Computed values

[PBEsol ΔSCF on r²SCAN+rVV10 geometries] bare (111)-oriented rhodium surface, surface Rh atom (bonded to 9 Rh, and to Cl of the adsorbate; level with the adsorbate-free surface's top heavy atom; one of 6 alike) beside intact adsorbed TiCl4, coverage 1.01 × 10¹⁴ cm⁻² (remark: its lab check passed, but had no case like this): Rh 3d5/2 binding energy (referenced to the Fermi level, calibrated to one measured line) = 306.82 eV, XPS chemical shift of Rh 3d5/2 from the substrate component = -0.40 eV